{"formula": "perovskite phase of BaZrO3", "case": "(111)-oriented film under 0% biaxial strain, space group C2/c, pseudocubic setting with a ≤ b ≤ c", "xc": "LDA", "remark": "the same calculation in r2SCAN+rVV10 missed its lab check; its symmetry isn't settled; r2SCAN+rVV10 missed a lab check of how strain shifts anatase's soft mode", "relative weight of the soft mode in the phonon part of the permittivity (E ∥ a)": 0.55, "proportion of the ionic dielectric response along b arising from the soft phonon": 0.55}
{"formula": "Ruddlesden-Popper-type Sr3Ti2O7", "case": "(001) film clamped to the lattice of SrRuO3, space group I4/mmm, the ideal Ruddlesden-Popper cell's axes a ≤ b", "xc": "LDA", "remark": "the same calculation in r2SCAN+rVV10 missed its lab check; r2SCAN+rVV10 missed a lab check of how strain shifts anatase's soft mode", "relative weight of the soft mode in the phonon part of the permittivity (E ∥ a)": 0.46, "proportion of the ionic dielectric response along b arising from the soft phonon": 0.46}
{"formula": "NaCl-type MgO with 2 Be substituted for Mg per 16 formula units", "case": "+2% biaxially strained (001) film modeled by one SQS, P1 space group, pseudocubic axes chosen so that a ≤ b", "xc": "LDA", "remark": "the same calculation in r2SCAN+rVV10 missed its lab check; r2SCAN+rVV10 missed a lab check of how strain shifts anatase's soft mode", "relative weight of the soft mode in the phonon part of the permittivity (E ∥ a)": 0.20}